According to r2SCAN meta-GGA, Ba₂ZrGeO₆ (Fm3̄m) has a VRH Poisson's ratio of 0.246, an isotropic aggregate VP of 6.891 km s⁻¹, a polycrystalline transverse sound velocity of 4.002 km s⁻¹ and an elastic-constant Debye temperature TD of 558.7 K.